Simulation summary

With DFT-PBEsol, we obtain for La2Ti2GeO9 (C2/m) a volume of 13 Å³/atom.
With rMS-RPBEl, we obtain for WRh4 (I4/m) an energy of formation of -0.2 eV/atom.